{"compound": "rock-salt TaC", "space_group": "Fm-3m", "system": "+1.5% shear strain between [001] and [110]", "method": "r2SCAN", "remark": "doubtful", "e-ph coupling constant": 0.982, "electronic mean free path at T = 300 K [nm]": 3.612, "experimental value": "unstrained TaC (Fm-3m): electron–phonon coupling constant = 0.62"}
{"compound": "ScRuGa", "space_group": "Cmcm", "method": "PBEsol", "remark": "doubtful", "e-ph coupling constant": 0.352, "electronic mean free path at T = 300 K [nm]": 10.78}
{"compound": "orthorhombic CaZnGa2", "space_group": "Cmcm", "method": "r2SCAN", "e-ph coupling constant": 0.522, "electronic mean free path at T = 300 K [nm]": 6.680}
{"compound": "orthorhombic tricopper silicide (Cu3Si)", "space_group": "Pmmm", "method": "PBEsol", "e-ph coupling constant": 0.374, "electronic mean free path at T = 300 K [nm]": 12.32}
{"compound": "Sc2IrZn", "space_group": "Fm-3m", "method": "PBEsol", "e-ph coupling constant": 0.343, "electronic mean free path at T = 300 K [nm]": 6.580}
{"compound": "monoclinic Ta2MoCB2", "space_group": "Pm", "method": "r2SCAN", "e-ph coupling constant": 0.407, "electronic mean free path at T = 300 K [nm]": 5.336}
{"compound": "cubic Ba2Sb", "space_group": "Fm-3m", "method": "r2SCAN", "remark": "doubtful: two programs disagree under PBEsol", "e-ph coupling constant": 0.252}
{"compound": "orthorhombic La3ScS4", "space_group": "Cmmm", "method": "r2SCAN", "e-ph coupling constant": 0.569, "electronic mean free path at T = 300 K [nm]": 4.551}